Computed values

Ga₃Al₂P₄As(010) (Cm, no. 8) (5.8 Å film) was studied in HSE06@PBE, where its ionization energy equals 5.88 eV.
WReS₂Te₂ (Pm, no. 6) was studied in DFT (LDA), where its density of states within about 0.2 eV of the Fermi level equals 0.439 states/eV per atom.
A neutral Ca vacancy (next to 4 C, 6 Ca and 10 Si) in Ca2Si3C (R32) (24-atom cell) was studied in DFT-r2SCAN, where its density of states within about 0.4 eV of the Fermi level equals 0.265 states/eV per atom.
Within DFT-PBE, SnGeO₄(010) (P2₁/c, no. 14) (4.7 Å film) is found to have an ionization energy of 8.15 eV.